crystalline CuNi/a-ZrO2 gate stack, with 4.5 interfacial O atoms per nm² | r2SCAN with HSE06 band edges (remark: a learned potential made the glass; doubtful) | barrier height ΦBp: 2.348 eV
Ir(111) on TiSi2(010) (C49 structure) | r2SCAN+rVV10 (remark: this method failed its lab check) | work of separation W_sep: 4.56 J m⁻² | W_adh (upper limit 2 × metal surface energy): 4.56 J m⁻² | contact angle θ: 55 degrees